DFT-r2SCAN gives an In atom (bonded to 5 O and 1 H; to 6 O without the defect; 2.14 Å from the defect) at an O vacancy holding two H (charge 0; as two H on metals; the missing O was bonded to 3 In and 1 Zn; nearest metals In at 2.1 Å, In at 2.3 Å, Zn at 2.3 Å, In at 2.4 Å and Zn at 2.9 Å) in a-InGaZnO$_{4}$ (remark: such values missed their lab check, which had only other elements; a learned potential made the glass; includes a lasting rearrangement of the glass) a ¹¹⁵In NMR quadrupolar coupling parameter C_Q of 190 MHz and a η$_{Q}$ of 0.48.

a collision-limit estimate on PBE0-D3(BJ) with Lindemann falloff gives the gas-phase reaction Al(CH3CH(CH2)CH3)2F → Al(CH3CH(CH2)CH3)F + CH3CH(CH2)CH3 (remark: not checked against measurements) a log10 of the upper limit to the rate constant in s⁻¹ at 300 °C in 100 Pa of N$_{2}$ of -8.0.

ωB97X-D3(BJ) gives gaseous SnPhCl3⁻ (doublet, anion of: trichloro(phenyl)tin) a center-to-ligand Sn-C separation of 2.162 Å, a min. Sn-Cl distance (centre to ligand) of 2.393 Å, a maximum centre-to-ligand Sn–Cl distance of 2.521 Å, a smallest C–Sn–Cl bond angle of 97 °, a largest ∠C–Sn–Cl of 101 ° and a min ∠Cl-Sn-Cl of 98 °.

DFT-r2SCAN gives vanadium (V, which isn't a vacancy) on Si's site in α-quartz SiO2 [P3221] (in its lowest form at each charge) (remark: not checked against measurements) a defect relaxation volume in charge state -1 at E$_{F}$ = E$_{VBM}$ of 14.8 Å3 and an Ω$_{rel}$ for q = -1 with E$_{F}$ at the conduction-band minimum of -0.1 Å3.